{"formula": "CoSi4", "sg": "I4/mmm, No. 139", "case": "(112) slab, NSP calculation", "xc": "r2SCAN meta-GGA", "electron work function [eV]": 4.76}
{"formula": "Mg2Ir", "sg": "I4/mmm, No. 139", "xc": "r2SCAN meta-GGA", "formation energy [eV per atom]": -0.35}
{"formula": "BePbP2", "sg": "I-42d", "xc": "HSE06 hybrid DFT", "theoretical smallest valence-to-conduction band separation at the same k-point [eV]": 0.89, "theoretical band gap in the presence of spin-orbit coupling [eV]": 0.68}
{"formula": "SrYCl5", "sg": "C2/c", "case": "(11-1) surface", "xc": "r2SCAN meta-GGA", "valence band maximum below the vacuum level [eV]": 7.77}
{"formula": "Co3AlSi5", "sg": "C2/c, No. 15", "xc": "r2SCAN meta-GGA", "incompressibility [GPa]": 181}
{"formula": "CoSn", "sg": "P63/mmc, No. 194", "xc": "r2SCAN meta-GGA", "incompressibility [GPa]": 116}
{"formula": "ZrFe6Al6", "sg": "Immm, No. 71", "xc": "r2SCAN meta-GGA", "incompressibility [GPa]": 126}
{"formula": "CuNi3O6", "sg": "P-1, No. 2", "xc": "r2SCAN meta-GGA", "volume [Å3/atom]": 10.2}